| Compound | Symmetry | Theory | Colour CIELAB (L*) | Colour CIELAB (a*) | Colour CIELAB (b*) | Colour CIELAB (C*) |
|---|---|---|---|---|---|---|
| CsCl-type RuZr | - | r²SCAN | 76 | 2 | 2 | 3 |
| orthorhombic CuIrNi2 | Cmmm, #65 | r²SCAN | 86 | 0.00 | 3 | 3 |